Undissociated screw dislocation with interstitial Be at its core, in Si (Fd-3m) (Burgers vector 1/2⟨110⟩, line along ⟨110⟩, core structure: glide set, reconstructed with a double period, one defect per 15.4 Å of line) was studied in r²SCAN (remark: this method missed its lab check; the clean core has a lower form, which was corrected for), where its binding energy to the dislocation (positive if they attract, Fermi level at mid-gap, charge 0 at the core and +1 in the bulk) equals 1.05 eV, its binding energy to the dislocation (positive if they attract, charge +1) equals 0.85 eV and its binding energy to the dislocation (positive if they attract, charge 0) equals 1.21 eV.

Within RPBE on PBEsol geometries, Au_Zr at the prismatic ⟨a⟩ edge dislocation in Zr (P63/mmc) (Burgers vector 1/3⟨11-20⟩, line along [0001], glide plane (1-100), one defect per 10.2 Å of line) (remark: the same calculation in r2SCAN missed its lab check in other metals) is found to have a binding energy to the dislocation (positive if they attract) of 0.78 eV.

Ge on Si's site at the Si core of the basal 90° Shockley partial in SiC (P63mc) (4H polytype, Burgers vector 1/3⟨1-100⟩, line along ⟨11-20⟩, glide plane (0001), core structure: glide set, with the single-period reconstruction, one defect per 12.3 Å of line) was studied in r²SCAN (remark: this method missed its lab check in Si), where its binding energy to the dislocation (positive if they attract, charge 0) equals 0.33 eV.

Within r²SCAN, substitutional Si on the P site at the P-core 90° Shockley partial in GaP (F-43m) (Burgers vector 1/6⟨112⟩, line along ⟨110⟩, glide plane (111), core structure: glide set, with the double-period reconstruction, one defect per 15.4 Å of line) (remark: this method missed its lab check in Si; includes the potential of a charged line, which depends on the cell) is found to have a binding energy to the dislocation (positive if they attract, charge -1) of 1.22 eV.

Cl interstitial at the 60° 1/2⟨110⟩ dislocation in Au (Fm-3m) (Burgers vector 1/2⟨110⟩, line along ⟨110⟩, glide plane (111), one defect per 8.7 Å of line) was studied in RPBE on PBEsol geometries (remark: the same calculation in r2SCAN missed its lab check in other metals), where its binding energy to the dislocation (positive if they attract) equals 2.08 eV.

Within r²SCAN, As-site Ge at the As core of the 90° Lomer dislocation in GaAs (F-43m) (Burgers vector 1/2⟨110⟩, line along ⟨110⟩, glide plane (001), core structure: 5/7 ring, one defect per 16.0 Å of line) (remark: this method missed its lab check in Si; includes the potential of a charged line, which depends on the cell; the crystal between the cell's cores is strongly sheared) is found to have a binding energy to the dislocation (positive if they attract, Fermi level 0.24 eV above the valence band) of 0.74 eV and a binding energy to the dislocation (positive if they attract, Fermi level 0.37 eV above the valence band) of 0.74 eV.

Al-site Co at a c-type TSD in AlN (P63mc) (Burgers vector [0001], line along [0001], lowest core structure found, one defect per 10.0 Å of line) was studied in HSE06 on r2SCAN geometries (remark: the same calculation in r2SCAN missed its lab check in Si), where its binding energy to the dislocation (positive if they attract, charge -1) equals 1.48 eV, its binding energy to the dislocation (positive if they attract, charge 0) equals 2.05 eV and its binding energy to the dislocation (positive if they attract, charge -2) equals 3.36 eV.

Substitutional Ga on the Mo site at the 1/2⟨111⟩ 71° mixed dislocation in Mo (Im-3m) (Burgers vector 1/2⟨111⟩, line along ⟨111⟩, glide plane (110), one defect per 8.1 Å of line) was studied in GGA-PBEsol (remark: the same calculation in r2SCAN missed its lab check in other metals), where its binding energy to the dislocation (positive if they attract) equals 0.65 eV.

Within r²SCAN, H_i at the 90° In-core Shockley partial in InP (F-43m) (Burgers vector 1/6⟨112⟩, line along ⟨110⟩, glide plane (111), core structure: glide set, with the double-period reconstruction, one defect per 16.7 Å of line) (remark: this method missed its lab check in Si; includes the potential of a charged line, which depends on the cell) is found to have a binding energy to the dislocation (positive if they attract, charge +1) of 1.19 eV.

Within HSE06 on r2SCAN geometries, B interstitial at the 90° Shockley partial dislocation in Ge (Fd-3m) (Burgers vector 1/6⟨112⟩, line along ⟨110⟩, glide plane (111), core structure: glide set, with the double-period reconstruction, one defect per 16.1 Å of line) (remark: the same calculation in r2SCAN missed its lab check in Si; the core shifts or is rebuilt, so it depends on the defects' spacing; an electronic state is unsure) is found to have a binding energy to the dislocation (positive if they attract, Fermi level at mid-gap, charge -1 at the core and +1 in the bulk) of 2.51 eV and a binding energy to the dislocation (positive if they attract, charge -1) of 2.76 eV.

Substitutional Ga on the P site at the P-core 30° Shockley partial in BP (F-43m) (Burgers vector 1/6⟨112⟩, line along ⟨110⟩, glide plane (111), core structure: glide set, with its core atoms paired along the line, one defect per 12.8 Å of line) was studied in r²SCAN (remark: this method missed its lab check in Si; includes the potential of a charged line, which depends on the cell), where its binding energy to the dislocation (positive if they attract, Fermi level at mid-gap, charge -2 at the core and -1 in the bulk) equals 1.60 eV, its binding energy to the dislocation (positive if they attract, charge -1) equals 1.47 eV and its binding energy to the dislocation (positive if they attract, charge -2) equals 1.89 eV.

S_N at a perfect a-type screw dislocation in the basal plane in GaN (P63mc) (Burgers vector 1/3⟨11-20⟩, line along ⟨11-20⟩, core structure: shuffle set, in the middle of a six-membered ring, one defect per 12.7 Å of line) was studied in dielectric-dependent r2SCAN hybrid on r2SCAN geometries (remark: the same calculation in r2SCAN missed its lab check in Si), where its binding energy to the dislocation (positive if they attract, charge +1) equals 0.98 eV.

Within r²SCAN, Si_C at a 60-degree perfect dislocation in C (Fd-3m) (Burgers vector 1/2⟨110⟩, line along ⟨110⟩, glide plane (111), core structure: glide set, with a 5/7 ring and its core atoms paired along the line, one defect per 10.1 Å of line) (remark: this method missed its lab check in Si) is found to have a binding energy to the dislocation (positive if they attract, charge 0) of 4.02 eV.

In on Al's site at the Al core of the 30° Shockley partial in AlAs (F-43m) (Burgers vector 1/6⟨112⟩, line along ⟨110⟩, glide plane (111), core structure: glide set, with its core atoms paired along the line, one defect per 16.1 Å of line) was studied in r²SCAN (remark: this method missed its lab check in Si), where its binding energy to the dislocation (positive if they attract, charge 0) equals 0.21 eV.

Substitutional Au on the Ta site at the 1/2⟨111⟩ 71° mixed dislocation in Ta (Im-3m) (Burgers vector 1/2⟨111⟩, line along ⟨111⟩, glide plane (110), one defect per 8.5 Å of line) was studied in r2SCAN on PBEsol geometries (remark: this method missed its lab check), where its binding energy to the dislocation (positive if they attract) equals 0.20 eV.

Within HSE06 on r2SCAN geometries, the Zn vacancy at the threading edge (a-type) dislocation in ZnO (P63mc) (Burgers vector 1/3⟨11-20⟩, line along [0001], glide plane (1-100), core structure: 8 ring, one defect per 10.4 Å of line) (remark: the same calculation in r2SCAN missed its lab check in Si; the core shifts or is rebuilt, so it depends on the defects' spacing) is found to have a binding energy to the dislocation (positive if they attract, Fermi level 0.21 eV above the valence band) of 2.71 eV and a binding energy to the dislocation (positive if they attract, Fermi level 2.45 eV above the valence band) of 2.18 eV.